Computed values

Compound	Space group	Case	Method	Result
WMoO6	P4/mmm	at 3 GPa	DFT (PBE)	density of states within about 0.2 eV of the Fermi level 0.104 states/eV per atom
ordered Sc₀.₈Al₀.₂N	R3̄m	-2.4% uniaxial strain along [0001]	DFT (PBEsol)	computed band gap 0.00 eV